Computed values

## α-cristobalite SiO2(101) with 4.9 single silanols per nm², band of the O-C stretch of CH3 bonded to O (the 2nd highest in wavenumber of 3 such; one mode per cell) at the reacting site before the step O-Hf(OMe)3* + H2S → O-Hf(OMe)2(SH)* + MeOH (earlier: Hf(OMe)4 monomer binds at O-H and loses OMe as MeOH), 1.6 nm² cell
rev-vdW-DF2 results
remark: such values missed their lab check in r2SCAN+rVV10
harmonic frequency: 1075 cm-1